Calculations on cubic nickel aluminum oxide [Fd-3m, cubic] with PBEsol yield a bulk modulus B0 of 205 GPa.

With PBEsol, we obtain for monoclinic Pd8Si2S [C2/m, monoclinic] a bulk modulus B0 of 179 GPa.

Calculations on Y2ScCu3 [P4/mmm] with PBEsol yield a bulk modulus B0 of 83 GPa.

Calculations on W2SO5 [P4mm] with PBEsol yield a bulk modulus B0 of 55 GPa.

With r2SCAN, we obtain for orthorhombic ordered SnS0.5Te0.5 [Pmc2_1, orthorhombic] a bulk modulus B0 of 22 GPa.

With r2SCAN, we obtain for orthorhombic Pd2Ni3PtSi4 [Amm2, orthorhombic] a bulk modulus B0 of 201 GPa.

With MACE-MPA-0 (machine-learned potential), we obtain for monoclinic Ti2Pt3Zn [C2/m, monoclinic] a bulk modulus B0 of 195 GPa.

With PBEsol, we obtain for monoclinic VB3 [C2/m, monoclinic] a bulk modulus B0 of 279 GPa.

With PBEsol, we obtain for tetragonal Ba3Ta2O7 [I4/mmm, tetragonal] a bulk modulus B0 of 152 GPa.

With MACE-MPA-0 (machine-learned potential), we obtain for rhombohedral V3InO6 [R3, rhombohedral] a bulk modulus B0 of 186 GPa.

With r2SCAN, we obtain for monoclinic Mg4Ag2Au4InHg [P2/m, monoclinic] a bulk modulus B0 of 88 GPa.

With PET-OMAD-S (machine-learned potential), we obtain for tetragonal Ag2CuInSe4 [I-42m, tetragonal] a bulk modulus B0 of 52 GPa.

Calculations on tetragonal Zr5TaZn4 [P4/mmm, tetragonal] with PBEsol yield a bulk modulus B0 of 119 GPa.

With LDA, we obtain for triclinic BiTeSe4 [P-1, triclinic] a bulk modulus B0 of 44 GPa.

Calculations on monoclinic Au3Al3SeS5 [Cm, monoclinic] with PBEsol yield a bulk modulus B0 of 82 GPa.

With PET-MAD-S 1.6 (machine-learned potential), we obtain for tetragonal TaNb2Mo5 [I4/mmm, tetragonal] a bulk modulus B0 of 165 GPa.

With CHGNet 0.3.0 (machine-learned potential), we obtain for orthorhombic TiWO4 [Pnc2, orthorhombic] a bulk modulus B0 of 135 GPa.

Calculations on monoclinic Sc2I3 [C2/m, monoclinic] with rVV10 yield a bulk modulus B0 of 20 GPa.

With PET-MAD-S 1.6 (machine-learned potential), we obtain for orthorhombic Zr3Hf2TiGeSi2 [Amm2, orthorhombic] a bulk modulus B0 of 119 GPa.

Calculations on Ta2VNi6Zn3 [Cmmm] with PET-OMat-S (machine-learned potential) yield a bulk modulus B0 of 169 GPa.

With PET-OMat-S (machine-learned potential), we obtain for triclinic K2Mg2CuAgSe4 [P-1, triclinic] a bulk modulus B0 of 18 GPa.

With PET-MAD-S 1.6 (machine-learned potential), we obtain for tetragonal K2NaNbSe4 [I-42m, tetragonal] a bulk modulus B0 of 18 GPa.

Calculations on orthorhombic Hf5ZrAl2C2 [Amm2, orthorhombic] with PET-OMat-S (machine-learned potential) yield a bulk modulus B0 of 136 GPa.

With PET-OMat-S (machine-learned potential), we obtain for Sc2Hf2Co3 [R-3m] a bulk modulus B0 of 117 GPa.

With PET-OMAD-S (machine-learned potential), we obtain for tetragonal LaPtAuGa2 [P4/nmm, tetragonal] a bulk modulus B0 of 106 GPa.

Calculations on trigonal BaTiAsPO8 [P3, trigonal] with SevenNet-l3i5 (machine-learned potential) yield a bulk modulus B0 of 41 GPa.

With PET-MAD-S 1.6 (machine-learned potential), we obtain for tetragonal Ca3Pd2Au [P4/mmm, tetragonal] a bulk modulus B0 of 59 GPa.

With rigid-ion Morse (force field), we obtain for monoclinic BaCaZn4O6 [C2/m, monoclinic] a bulk modulus B0 of 123 GPa.

Calculations on Hg3Zn2Se2Te3 [Cm] with PET-OMAD-S (machine-learned potential) yield a bulk modulus B0 of 46 GPa.

With r2SCAN, we obtain for monoclinic Y2Ag2Mg3 [C2/m, monoclinic] a bulk modulus B0 of 57 GPa.

Calculations on Zr2Ta3Ir [P63/mmc] with PBEsol yield a bulk modulus B0 of 191 GPa.

With SevenNet-0 (machine-learned potential), we obtain for hexagonal Rb2KAs [P6_3/mmc, hexagonal] a bulk modulus B0 of 12 GPa.